Computed values

clean TiN(100), MoCl5 adsorbed on a full inhibitor layer of benzenethiol (bound by PhSH → C6H5S* + ½ H2; 2.8 per nm²), supercell area of 1.78 nm² by transition-state theory on r²SCAN+rVV10 (remark: not checked against measurements; with estimated vibrations) → activation energy for molecular desorption from the Arrhenius equation at 400 °C 3.05 eV, log10(ν_des / s⁻¹) for desorption of the intact molecule at 400 °C 19.3, log10(k_des/s⁻¹) for molecular desorption at 250 °C -10.1, log10(k_des/s⁻¹) for molecular desorption at 400 °C -3.6, log10(k_des/s⁻¹) for molecular desorption at 550 °C 0.6
hydroxylated monoclinic HfO2(-111), with 2.3 terminal OH and 2.3 bridging OH per nm², MoCl5 adsorbed on a full inhibitor layer of (dimethylamino)trimethylsilane (bound by SiMe3(NMe2) + H* → SiC3H9* + C2H7N; 3.1 per nm²), less one molecule per cell,, 1.31 nm² cell by transition-state theory on rev-vdW-DF2//r²SCAN+rVV10 (remark: not checked against measurements; the reference layer relaxed to a lower form; with estimated vibrations) → activation energy for molecular desorption from the Arrhenius equation at 400 °C 0.88 eV, log10(k_des/s⁻¹) for molecular desorption at 250 °C 10.7, log10(k_des/s⁻¹) for molecular desorption at 400 °C 12.6
methylated a-SiO₂ (SiOCH model) with 2.8 Si-CH₃ and 1.4 OH per nm², hydridodimethylaluminium adsorbed on a full inhibitor layer of (dimethylamino)trimethylsilane (bound by SiMe3(NMe2) + H* → SiC3H9* + C2H7N; 0.7 per nm²), supercell area of 1.45 nm² by transition-state theory on ωB97M-V//r²SCAN+rVV10 (remark: not checked against measurements; one patch of a glass that a learned potential made; the slab may have a lower form; with estimated vibrations) → activation energy for molecular desorption from the Arrhenius equation at 250 °C 0.86 eV, log10(k_des/s⁻¹) for molecular desorption at 150 °C 8.7, log10(k_des/s⁻¹) for molecular desorption at 250 °C 10.7, log10(k_des/s⁻¹) for molecular desorption at 350 °C 12.0
bare W(110) surface, bis(ethylcyclopentadienyl)ruthenium adsorbed on a full inhibitor layer of aniline (bound by aniline → C6H6N* + ½ H2; 2.7 per nm²), less one molecule per cell,, supercell area of 1.48 nm² by transition-state theory on rev-vdW-DF2//r²SCAN+rVV10 (remark: not checked against measurements; with estimated vibrations) → activation energy for molecular desorption from the Arrhenius equation at 250 °C 0.82 eV, log10(k_des/s⁻¹) for molecular desorption at 150 °C 8.4, log10(k_des/s⁻¹) for molecular desorption at 250 °C 10.3, log10(k_des/s⁻¹) for molecular desorption at 350 °C 11.6
disordered RuO₂/Ru(0001) with 3.8 OH nm⁻², a stand-in for ruthenium's native oxide, MoCl5 adsorbed on a full inhibitor layer of aniline (bound by aniline + OH* → C6H6N* + H2O; 3.8 per nm²), less one molecule per cell,, supercell area of 1.57 nm² by transition-state theory on r²SCAN+rVV10 (remark: not checked against measurements; one patch of a glass that a learned potential made; with estimated vibrations) → activation energy for molecular desorption from the Arrhenius equation at 400 °C 1.56 eV, log10(ν_des / s⁻¹) for desorption of the intact molecule at 400 °C 19.0, log10(k_des/s⁻¹) for molecular desorption at 250 °C 3.9, log10(k_des/s⁻¹) for molecular desorption at 400 °C 7.3, log10(k_des/s⁻¹) for molecular desorption at 550 °C 9.4
wurtzite CoO(0001) with 5.7 bridging OH per nm² (a model of cobalt's native oxide), bis(acetylacetonato)dicarbonylruthenium adsorbed, 1.40 nm² cell by transition-state theory on optB88-vdW//r²SCAN+rVV10 (remark: not checked against measurements; a lower, reacted state exists; this method nearly closes the oxide's gap) → activation energy for molecular desorption from the Arrhenius equation at 250 °C 1.01 eV, log10(k_des/s⁻¹) for molecular desorption at 150 °C 6.8, log10(k_des/s⁻¹) for molecular desorption at 250 °C 9.1, log10(k_des/s⁻¹) for molecular desorption at 350 °C 10.6, log10(k_des/s⁻¹) for molecular desorption at 450 °C 11.7
clean NiSi(010) (Pnma setting, b the shortest axis), Mo(CO)6 adsorbed, supercell area of 1.13 nm² by transition-state theory on r²SCAN+rVV10 (remark: not checked against measurements; the slab has a lower form) → activation energy for molecular desorption from the Arrhenius equation at 250 °C 1.43 eV, log10(ν_des / s⁻¹) for desorption of the intact molecule at 250 °C 19.3, log10(k_des/s⁻¹) for molecular desorption at 150 °C 2.2, log10(k_des/s⁻¹) for molecular desorption at 250 °C 5.5, log10(k_des/s⁻¹) for molecular desorption at 350 °C 7.7, log10(k_des/s⁻¹) for molecular desorption at 450 °C 9.3
bare Ru(0001), HfCl4 adsorbed on a full inhibitor layer of (dimethylamino)dimethyl(octyl)silane (bound by SiMe2(nOct)(NMe2) → SiC12H28N* + ½ H2; 1.9 per nm²), 1.57 nm² cell by transition-state theory on optB88-vdW//r²SCAN+rVV10 (remark: not checked against measurements; it binds more strongly between the inhibitors; the inhibitors move aside, over an unknown barrier; with estimated vibrations) → activation energy for molecular desorption from the Arrhenius equation at 250 °C 0.81 eV, log10(k_des/s⁻¹) for molecular desorption at 150 °C 6.8, log10(k_des/s⁻¹) for molecular desorption at 250 °C 8.7, log10(k_des/s⁻¹) for molecular desorption at 350 °C 9.9
(110) face of molybdenum with a half monolayer of atomic oxygen adsorbed in threefold hollow positions (2×1 periodicity), MoO2Cl2 adsorbed, supercell area of 1.12 nm² by transition-state theory on r²SCAN+rVV10 (remark: not checked against measurements; a bond of the adsorbed molecule is much longer than in the gas) → activation energy for molecular desorption from the Arrhenius equation at 250 °C 2.45 eV, log10(ν_des / s⁻¹) for desorption of the intact molecule at 250 °C 18.2, log10(k_des/s⁻¹) for molecular desorption at 150 °C -11.0, log10(k_des/s⁻¹) for molecular desorption at 250 °C -5.4, log10(k_des/s⁻¹) for molecular desorption at 350 °C -1.6, log10(k_des/s⁻¹) for molecular desorption at 450 °C 1.1
bare cubic TaN(100), distorted, pentakis(dimethylamido)tantalum adsorbed on a full inhibitor layer of bis(dimethylamino)dimethylsilane (bound by SiMe2(NMe2)2 → SiC4H12N* + C2H6N*; 1.3 per nm²), less one molecule per cell,, supercell area of 1.54 nm² by transition-state theory on r²SCAN+rVV10 (remark: not checked against measurements; its electronic state is in doubt; the ideal slab's distortion is peculiar to this cell; with estimated vibrations) → activation energy for molecular desorption from the Arrhenius equation at 250 °C 2.16 eV, log10(ν_des / s⁻¹) for desorption of the intact molecule at 250 °C 22.5, log10(k_des/s⁻¹) for molecular desorption at 150 °C -3.2, log10(k_des/s⁻¹) for molecular desorption at 250 °C 1.7, log10(k_des/s⁻¹) for molecular desorption at 350 °C 5.1
bare amorphous Al2O3, (1-ethyl-1,4-cyclohexadiene)(ethylbenzene)ruthenium adsorbed, 1.11 nm² cell by transition-state theory on optB88-vdW//r²SCAN+rVV10 (remark: not checked against measurements; crowded by its periodic images; includes a rearrangement of the surface; one patch of a glass that a learned potential made) → activation energy for molecular desorption from the Arrhenius equation at 250 °C 1.94 eV, log10(k_des/s⁻¹) for molecular desorption at 150 °C -4.2, log10(k_des/s⁻¹) for molecular desorption at 250 °C 0.2, log10(k_des/s⁻¹) for molecular desorption at 350 °C 3.2, log10(k_des/s⁻¹) for molecular desorption at 450 °C 5.4
clean TiC(100), tricarbonyl(2,3-dimethylbutadiene)ruthenium adsorbed, supercell area of 1.21 nm² by transition-state theory on r²SCAN+rVV10 (remark: not checked against measurements) → activation energy for molecular desorption from the Arrhenius equation at 250 °C 2.03 eV, log10(ν_des / s⁻¹) for desorption of the intact molecule at 250 °C 21.3, log10(k_des/s⁻¹) for molecular desorption at 150 °C -2.8, log10(k_des/s⁻¹) for molecular desorption at 250 °C 1.8, log10(k_des/s⁻¹) for molecular desorption at 350 °C 4.9, log10(k_des/s⁻¹) for molecular desorption at 450 °C 7.2